Computed values

r2SCAN run on ClLuTe (No. 59) finished: mean electron mass = 0.93 electron masses
r²SCAN+rVV10 run on indium sesquiselenide (No. 160) finished: net moment = 0.00 μB per atom
derived from G0W0 from r²SCAN (with r²SCAN's spin-orbit coupling added) run on CaNa₅SbSn (No. 187) finished: theoretical mismatch between 0.8 eV and the gap by G0W0 with spin-orbit coupling = 0.02 eV
r²SCAN+rVV10 with independent particles and HSE06's gap, at 1550 nm run on Mg₅N₃O₃Ta (No. 8), gap: HSE06, wavelength: 1550, thickness: 500 finished: refractive index at 1550 nm, if that lies below the direct gap = 2.29, birefringence at 1550 nm, if that lies below the direct gap = 0.236
r²SCAN+rVV10 run on sylvite (muriate of potash) finished: density = 2.04 g/cm³, energy above competing phases = -344 meV/atom, cohesive energy = 3.41 eV/atom [lab value: density 1.9865 g/cm³, cohesive energy 154.6 kcal/mol]
r2SCAN run on Li3MgB4 (P-6m2) finished: volume = 10.9 Å³ per atom
r²SCAN+rVV10 run on Li₅Pt₂ (No. 127), wavelength: 633, thickness: 10 finished: least plasma energy over polarisations = 3.43 eV, ratio of the second-greatest to the greatest of the three principal plasma energies = 0.42, reflectance at 633 nm = 43 %, plasmonic quality −ε1/ε2 at 633 nm = 0.50, lightness L* = 71, redness a* = 2
r2SCAN run on Ba₂Se₄Zr (No. 138) finished: electronic permittivity = 7.43